Calculated properties

When a Zn atom (bonded to 4 O at 1.90 to 2.25 Å) in a-GaZnO (Ga:Zn = 1:2) (quenched sample no. 2, free of defects) is calculated with DFT-r2SCAN (remark: such values missed their lab check; a learned potential made the glass), the quadrupole coupling C_Q of ⁶⁷Zn is -26.2 MHz and the field-gradient asymmetry η is 0.87.
We ran harmonic transition-state theory on r2SCAN+rVV10//rev-vdW-DF2 on the reaction CH* → C* + H* on Si-terminated C49-TiSi2(021) (axes a < c < b) (remark: the same calculation in rev-vdW-DF2 missed its lab check on barriers) and found that its log10 of the forward rate constant in s⁻¹ (200 °C) is -3.3, its log10 of the forward rate constant in s⁻¹ (300 °C) is -0.5, its log10 of the forward rate constant in s⁻¹ (400 °C) is 1.6 and its log10 of the backward rate constant in s⁻¹ (300 °C, per site at unit coverages) is 0.5.
When the reaction HfCl4 → HfCl3* + Cl* at a full inhibitor layer of tris(dimethylamino)(methyl)silane (bound by SiMe(NMe2)3 → SiC5H15N2* + C2H6N*; 1.3 per nm²), less one molecule per cell, on clean W(110) (supercell area of 1.48 nm²) is calculated with r2SCAN+rVV10 (remark: not checked against measurements), the transition-state energy (relative to the separated reactants) is -2.89 eV, the activation barrier (from the adsorbed state) is 0.36 eV, the shift of the transition-state energy by the inhibitor (inhibited less uninhibited surface, each at its best site) is 0.13 eV and the reaction energy (from the separated reactants to the adsorbed products) is -2.98 eV.
We ran PBE0-D3(BJ)/SMD//B3LYP-D4 on the aqueous-phase F⁻ attack that cleaves the Si–N bond of the SiN_x model cluster Si(OH)3-N(SiH3)2 (3 extra explicit H2O, [etchant] = 1 M, associative pathway) (remark: this method missed its lab check) and found that its Gibbs energy of the reactant complex relative to the separated reactants (25 °C) is 6.4 kJ/mol, its Gibbs energy of the first transition state relative to the separated reactants (Si-F forms, 25 °C) is 47.2 kJ/mol, its Gibbs energy of the first intermediate relative to the separated reactants (adduct, 25 °C) is 30.5 kJ/mol, its Gibbs energy of the second transition state relative to the separated reactants (H transfer, 25 °C) is 76.6 kJ/mol, its Gibbs energy of the second intermediate relative to the separated reactants (adduct, 25 °C) is 80.5 kJ/mol and its Gibbs energy of the product complex relative to the separated reactants (25 °C) is 0.4 kJ/mol.
When one H2 molecule in amorphous-phase HfO2 (deepest energy well in a single cell, centered 2.14 Å from the closest atom of the undisturbed matrix, with a closest contact of 2.08 Å between H and O) is calculated with r2SCAN+rVV10 (remark: not checked against measurements; a learned potential made the glass; bonds of the glass change; for the intact gas, which may also react with the glass), the solution energy (from the free gas, negative if bound) is 0.21 eV and the zero-point correction to the solution energy is 0.16 eV.
We ran RPBE on a single adsorbed rhodium atom on bare (0001)-oriented theta-TaN terminated by its tantalum plane (remark: the same calculation in r2SCAN+rVV10 missed its lab check on metal adatoms) and found that its adsorption energy from the free atom (negative if bound) is -6.205 eV.
We ran DFT-PBEsol on a N interstitial defect in alpha-quartz GeO2 (P3121, trigonal) (most stable configuration on the diffusion path) (remark: a rival form or path lies close; not checked against measurements) and found that its relaxation volume (charge -1, Fermi level at the valence band top) is 7.1 Å³ and its relaxation volume (charge -1, Fermi level at the conduction band bottom) is 2.1 Å³.
We ran harmonic transition-state theory on rev-vdW-DF2 on the reaction AlH(CH3)2I* + TiI3* → Al(CH3)2I* + TiHI3* on the Al-terminated Al3Ti(110) surface (remark: this method missed its lab check on barriers; an adsorbate has partly split; the saddle is only one stage's, and another may be higher; the barrier may be far too high, as the path may not begin at the reactant's lowest pose; DFT didn't follow the whole path) and found that its log10 of the backward rate constant in s⁻¹ (300 °C, per site at unit coverages) is 6.7.
When a free pair of neutral platinum and lead atoms (lowest-energy electronic solution found, classical scattering integral over the repulsive part of the pair potential, energy as ECM) is calculated with scalar-relativistic PBE0 (remark: not checked against measurements), the momentum-transfer cross section (at 100 eV) is 6.11 Å², the momentum-transfer cross section (at 300 eV) is 4.09 Å², the momentum-transfer cross section (at 1000 eV) is 2.41 Å² and the momentum-transfer cross section (at 3000 eV) is 1.39 Å².
We ran r2SCAN+rVV10 on hexafluorobutadiene adsorbed on TiN(111), with a full layer of O in the places of the next N, and H on one O in three (coverage 1.08 per nm², reacted: split into C4HF5 (with H from the surface, unbound) and HF (with H from the surface, unbound), 1 C-F bond opened) (remark: not checked against measurements; an idealized termination; other products may be lower) and found that its reactive adsorption energy from the gas (negative if exothermic) is -2.59 eV.
We ran r2SCAN on r2SCAN+rVV10 geometries on one Xe atom in amorphous SiOCN (hydrogen content 11 at.%, cell composition Si40O40N18C10H14) (passing through a ring of 7 Si, 2 N and 5 O at one periodic cell's bottleneck, centred 1.79 Å from the nearest atom of the undisturbed structure, closest contact 2.66 Å between Xe of the gas and O of the glass) (remark: not checked against measurements; the glass is a bond-switching model) and found that its barrier to permeation (highest point of the easiest path through the glass, relative to the free gas) is 5.15 eV and its barrier to diffusion (highest point of the easiest path through the glass, relative to the lowest site) is 5.26 eV.
When the reaction ZnEt2 → ZnEt* + Et* (ZnEt2 = diethylzinc) on amorphous Al2O3 surface with an OH density of 7.2 nm⁻² (supercell area of 1.11 nm²) is calculated with rev-vdW-DF2//r2SCAN+rVV10 (remark: not checked against measurements; one patch of a glass that a learned potential made; other bonds change too; the product is barely a minimum; the slab has a lower form), the reaction energy (from the separated reactants to the adsorbed products) is 0.40 eV.
When the etch step *MoOF + *F → MoOF2(g) (the Mo is an adatom, and takes F from the terrace) on Mo(110) with a terrace F density of 0.9 per nm² (cell area 1.12 nm²) is calculated with rev-vdW-DF2//r2SCAN+rVV10 (remark: not checked against measurements; the open-shell product is less sure), the reaction energy (to the separated products) is 4.86 eV and the desorption energy of the gaseous product is 4.40 eV.
We ran ωB97M(2)//PBE0-D3(BJ) on the gas-phase reaction P(NHtBu)3 → P(NHtBu)2 + NHtBu (remark: not checked against measurements) and found that its bond dissociation enthalpy at 298 K is 320.3 kJ/mol.
When a Si self-interstitial in zinc blende Si0.5Ge0.5 (F-43m, cubic) (chemically ordered alloy, total spin moment of 1 μ_B in the +1 charge state and 0 μ_B in the 0 charge state) is calculated with HISS (remark: one charge is never the lowest (negative U); one vibration describes it poorly; such values missed their lab check), the Huang Rhys factor (charge +1, from the geometry of charge 0) is 29, the effective phonon energy (charge +1, along the +1/0 configuration coordinate) is 11 meV, the Huang Rhys factor (charge 0, from the geometry of charge +1) is 25, the effective phonon energy (charge 0, along the +1/0 configuration coordinate) is 15 meV and the emission width at 0 K (electron capture at charge +1) is 0.13 eV.
We ran DFT (LDA) on polar orthorhombic HfO2 (S.G. 29, Pca21), 1.56% O site vacancies, uncompensated (clamping: polar-phase (111) plane at +2% biaxial strain, orientation: lowest in energy for this phase, cell: Hf32O63) (remark: not checked against measurements) and found that its energy relative to the polar Pca21 film is 0.0 meV per formula unit.
When calcium-doped Hf0.5Zr0.5O2 in the polar Pca2_1 phase, Ca on 9.38% of cation sites with compensating V_O on 4.69% of O sites (fully relaxed, one Zr15Hf14Ca3O61 special quasirandom structure (SQS), single-domain, x_1 along the long axis and x_3 along P, with P referenced to fluorite) is calculated with DFT-PBEsol (remark: not checked against measurements; a more distorted form of the stress-free polar phase is lower; uncertain, as one strain is very soft), the piezoelectric constant d33 is -1.7 pm/V, the piezoelectric constant d31 is 7.5 pm/V, the piezoelectric constant d32 is -7.3 pm/V, the piezoelectric constant d15 is 3.2 pm/V and the piezoelectric constant d24 is 10.8 pm/V.
We ran DFT-PBEsol on LuGa3 (Pm-3m, cubic) (r²SCAN geometry) and found that its ballistic conductance per area (across the (001) plane) is 0.821 ×10¹⁵ S/m², its ballistic conductance per area (across the (110) plane) is 0.822 ×10¹⁵ S/m² and its ballistic conductance per area (across the (111) plane) is 0.807 ×10¹⁵ S/m².
We ran DFT-HSE06 on a missing Ti atom in antiferrodistortive SrTiO3 (charge -3, spin 1/2, about C1 symmetry, nucleus: Ti with 6 O at 1.86 to 2.06 Å, 1.94 Å from the atom with the most spin) (remark: this charge is never the stable one; some of the distortion may be the host's own) and found that its principal ⁴⁷Ti hyperfine value (smallest in size) is 3.03 MHz, its principal ⁴⁷Ti hyperfine value (middle in size) is 4.08 MHz, its principal ⁴⁷Ti hyperfine value (largest in size) is 4.79 MHz and its core-polarization part of the isotropic ⁴⁷Ti hyperfine coupling is -1.94 MHz.
When interstitial Ti in InAl7N8 (Cm) (an ordered alloy, with the pure elements as reservoirs) is calculated with DFT-HSE06 (remark: a lower state may be missing; a hybrid suits this metal reservoir poorly; not checked against measurements), the formation energy with Fermi level in mid gap is 3.25 eV, the most stable charge with Fermi level in mid gap is 2 e, the formation energy with Fermi level at valence band top (charge +4) is -4.25 eV, the formation energy with Fermi level at valence band top (charge +3) is -3.50 eV, the formation energy with Fermi level at valence band top (charge +2) is -1.30 eV and the formation energy with Fermi level at valence band top (charge +1) is 2.46 eV.
We ran ωB97M-V/C-PCM//B3LYP-D4 on Si(GeH3)2(OH)–GeH3 + H2O (aqueous Si–Ge cleavage, SiGe cluster model) (associative pathway in pure water, 3 extra explicit H2O) (remark: this method missed its lab check; the change with temperature is unreliable; a lower path may exist; ωB97M-V's barriers for Ge and SiGe are far above those from measured etch rates) and found that its log10 of the Eyring rate per bond in s⁻¹ (80 °C, in pure water) is -2.7 and its log10 of the Eyring rate per bond in s⁻¹ (160 °C, in pure water) is -1.4.
When a Ga atom (bonded to 4 O; 2.42 Å from the defect) at interstitial H (charge +1; as a hydroxyl; nearest metals Ga at 2.4 Å, Ga at 2.5 Å, Ga at 2.5 Å, Ga at 2.6 Å and Zn at 2.8 Å) in a-InGaZnO4 at a low density of 5.24 g/cm³ is calculated with DFT-r2SCAN (remark: such values missed their lab check; a learned potential made the glass), the quadrupole coupling C_Q of ⁷¹Ga is -10.0 MHz and the field-gradient asymmetry η is 0.77.
When germanium impurity atoms dissolved in MoSi2 (I4/mmm, tetragonal) (rich limits from the elemental reference phases or the onset of spontaneous vacancy formation, neglecting secondary compound phases) is calculated with PBEsol on r2SCAN geometries (remark: not checked against measurements; may not be converged with the cell's size; a lower, disordered structure isn't counted; this route is in doubt), the equilibrium activation energy of diffusion as an interstitial, from its most stable site (Mo-rich) is 6.89 eV and the equilibrium activation energy of diffusion as an interstitial, from its most stable site (Si-rich) is 5.99 eV.
We ran RPBE ΔSCF on r2SCAN+rVV10 geometries on a C atom (bonded to 2 H and 2 C) of intact adsorbed EtCOOH on Ru(0001), with a quarter layer of O in hcp hollows (2×2) (coverage 0.99 per nm²) (remark: its lab check passed, but had no case like this; the hole is probably overscreened in this small cell) and found that its core-level C 1s binding energy (from the Fermi level, calibrated to one measured line) is 285.68 eV.
When the reaction Al(CH3CH(CH2)CH3)3Cl* + ScCp2* → Sc(CH3CH(CH2)CH3)Cp2* + Al(CH3CH(CH2)CH3)2Cl* on Al/Sc-terminated Al3Sc(111) is calculated with rev-vdW-DF2 (remark: this method puts whole depositions too far uphill; a pose with a barely broken bond is lower), the reaction energy (each species adsorbed separately) is -0.11 eV.
We ran DFT-r2SCAN on a Si antisite on the Co site in CoSi2 (Fm-3m, cubic) and found that its relaxation volume (96-site supercell) is 7.2 Å³ and its Bader charge of the antisite Si atom is -0.80 e.
When the gas-phase reaction Zr(SiMe3)(OMe)3 → Zr(OMe)3 + SiMe3 is calculated with ωB97M-V//PBE0-D3(BJ) (remark: not checked against measurements), the bond dissociation enthalpy at 298 K is 246.6 kJ/mol, the Gibbs energy of reaction at 298 K and 1 bar is 196 kJ/mol, the Gibbs energy of reaction at 500 K and 1 bar is 159 kJ/mol and the Gibbs energy of reaction at 700 K and 1 bar is 122 kJ/mol.
When the reaction O-H* + SiH2(NEt2)2 → O-SiH2(NEt2)* + HNEt2 (first ligand exchange) on amorphous SiO2 surface with an OH density of 4.1 nm⁻² (surface supercell of 1.45 nm²) is calculated with r2SCAN+rVV10 (remark: one patch of a glass that a learned potential made), the zero-point correction to the activation barrier (from the adsorbed state) is -0.06 eV, the zero-point correction to the transition-state energy (relative to the separated reactants) is -0.07 eV, the zero-point correction to the adsorption energy before reaction is -0.01 eV and the zero-point correction to the reaction energy (from the separated reactants to the separated products) is 0.02 eV.
When polar orthorhombic (Pca21) Hf0.5Zr0.5O2 with Mg on 3.12% of the cation sites and compensating vacancies on 1.56% of the O sites (stress-free, one quasi-random Zr16Hf15MgO63 cell) is calculated with DFT (LDA) (remark: not checked against measurements), the lattice constant a is 5.188 Å, the lattice constant b is 4.996 Å and the lattice constant c is 5.026 Å.
We ran harmonic transition-state theory on RPBE//rev-vdW-DF2 on the reaction SiClF3* → SiF3* + Cl* on Si-terminated IrSi(011) (axes b < a < c) (remark: the reactant is unbound in this method, so this means little) and found that its log10 of the forward rate constant in s⁻¹ (200 °C) is 2.7, its log10 of the forward rate constant in s⁻¹ (300 °C) is 4.3 and its log10 of the forward rate constant in s⁻¹ (400 °C) is 5.4.
When the aqueous cleavage of the Hf-O bond of HfF3-OSi(OH)3 (a cluster model of a silicate of Hf) by HF (3 further explicit waters, etchant at 1 mol/L, an alternative to the lowest path found, a path on which the metal first binds the new group) is calculated with r2SCAN-D4/SMD//B3LYP-D4 (remark: this method missed its lab check; the metal has fewer neighbors than in many solids, so may react far more easily than its film; the metal may hold too few waters; ωB97M-V's barriers on metals are below measured ones; forms with a further bridge, which can be much lower, were left out), the Gibbs energy barrier at 25 °C (largest rise from the reactants or any minimum reached first) is 47.5 kJ/mol.
When R-stacked bilayer H-MoTe2 along the AbA BcB → AbA CaC sliding path (ε_biaxial = +2%, registry given bottom first, anions in caps) is calculated with optB86b-vdW (remark: not checked against measurements; sensitive to the choice of valence shells), the interlayer binding energy is 24.59 meV/Å², the sliding barrier is 24.71 meV per unit cell, the sliding barrier per area is 2.216 meV/Å² and the peak interlayer shear stress is 543 MPa.